{"compound": "a shorted capacitor of tetragonal (P4mm) PbZr0.5Ti0.5O3 (001) between Ir-ended IrAl(001) electrodes", "system": "17 cation planes thick, ending in (Zr,Ti)O2, ordered alloy, CsCl-type IrAl strained to fit the film, abrupt single-domain model", "method": "r2SCAN+rVV10", "remark": "not checked against measurements; the electrode is strained by up to 5.7%", "out-of-plane strain at the film center relative to bulk with the same in-plane lattice parameters [%]": -0.9}